Computed values

With rev-vdW-DF2, we obtain for the reaction Ru(EtCp)* → Ru* + (EtCp)* on Ru(10-15) a Ru-C distance in the transition state (breaking bond) of 3.08 Å, a magnitude of the transition state's imaginary frequency (rigid slab) of 54 cm-1, a net Bader charge on the adsorbate in the transition state of -0.46 e and a zero-point correction to the forward barrier of -0.06 eV.